Compound  Case  Method  Remark  Result
TiN(111) with a full NH adlayer extending the nitrogen sublattice  surface N atom (bonded to H and 3 Ti, and to Al of the adsorbate; donating an H bond to N; 0.2 Å above the adsorbate-free surface's top heavy atom) beside intact adsorbed AlMe2(OiPr), coverage = 1.08/nm2  RPBE ΔSCF on r²SCAN+rVV10 geometries  its lab check passed, but had no case like this; an idealized termination  BE(N 1s) relative to the Fermi edge with single-line experimental calibration 396.96 eV; ΔE$_B$(N 1s) relative to the substrate line -0.25 eV
pristine AlN (10-10) facet  surface N atom (bonded to 3 Al, and to Si of the adsorbate; 0.1 Å above the adsorbate-free surface's top heavy atom) beside the adsorbed product of the step SiH3(NiPr2) → SiH3* + NiPr2*, coverage = 1.08/nm2  r²SCAN ΔSCF on r²SCAN+rVV10 geometries  its lab check passed, but had no case like this; the product may have lower forms  binding energy E$_b$ of the nitrogen 1s level with respect to the vacuum level of the surface without adsorbates (calibrated to one measured line) 402.14 eV; ΔE$_B$(N 1s) relative to the substrate line 1.04 eV; N 1s CLS in the initial-state approximation, relative to the substrate peak 0.82 eV; relaxation contribution to the N 1s chemical shift with respect to the substrate peak 0.22 eV